The V_{Al}–Ga_{Al} pair in aluminum nitride (net spin 1 μB at charge -2 and 0 μB at charge -3, in a metastable form at charge -2) was studied in HSE06 hybrid DFT (remark: such barriers missed their lab check, and real ones can be far lower), where its classical electron capture barrier at charge -2 from the configuration coordinate diagram equals 1.19 eV, its Marcus-theory energy barrier to electron capture, initial charge -2 equals 1.36 eV and its Marcus activation energy for hole capture by the defect in charge state -3 equals 1.47 eV.
Nᵢ in bixbyite indium oxide (net spin 1 μB at charge +2 and 2 μB at charge +1) was studied in r2SCAN meta-GGA (remark: one vibration describes it poorly; the carrier changes its orbital on the way; the host also self-traps holes; from an extrapolated curve; such barriers missed their lab check, and real ones can be far lower), where its classical h⁺ capture barrier (CCD curve crossing, q_initial = +1) equals 0.74 eV and its Marcus activation energy for hole capture by the defect in charge state +1 equals 0.26 eV.
Within DD-r2SCAN, the Si_{Hf}–C_{O} pair in monoclinic hafnium oxide (on the O site with 4 Hf neighbours at a mean 2.20 Å, net spin 1 μB at charge -1 and 0 μB at charge -2) (remark: one charge is never the lowest (negative U); such barriers missed their lab check, and real ones can be far lower) is found to have a classical electron capture barrier at charge -1 from the configuration coordinate diagram of 0.56 eV and a Marcus-theory energy barrier to electron capture, initial charge -1 of 0.53 eV.
Within HSE06 hybrid DFT, Mn on Ti's site in anatase TiO2 (I41/amd) (net spin 2 μB at charge +1 and 3 μB at charge 0) (remark: the same atoms are lower as another defect; the spin is unsure; may be a broken-symmetry spin state; the host also self-traps holes; from an extrapolated curve; such barriers missed their lab check, and real ones can be far lower) is found to have a classical h⁺ capture barrier (CCD curve crossing, q_initial = 0) of 0.06 eV and a Marcus activation energy for hole capture by the defect in charge state 0 of 0.06 eV.